DFT results

According to HSE06-D3(BJ)//r²SCAN+rVV10, the etch step (*Si)2(*SiCl)SiCl + HCl(g) → (*Si)2SiCl2 + *SiHCl (HCl breaking the Si-Si dimer bond) on Si(100)(2×1)-Cl, one Cl atop each dimer atom (1.18 nm² surface cell) (remark: r2SCAN+rVV10 missed its lab check on barriers; a lower path may exist) has an E(TS) − E(adsorbed state) of 1.83 eV, a saddle-point energy relative to the separated reactants of 1.66 eV, an activation energy of the reverse reaction of 1.76 eV and an overall activation energy, taken as the largest climb from any state to a later one of 1.83 eV.
At the r²SCAN+rVV10 level, the reaction OH* + PhCOOH → C7H5O2* + H2O (PhCOOH = benzoic acid) on amorphous SiO2 surface bearing 4.1 OH groups per nm² (1.45 nm² supercell) (remark: this method missed its lab check on barriers; an unconfirmed saddle; one patch of a glass that a learned potential made; the slab has a lower form) shows a surface reaction barrier starting from the adsorbed state of 1.14 eV and a ΔE‡ relative to the separated reactants of -0.32 eV.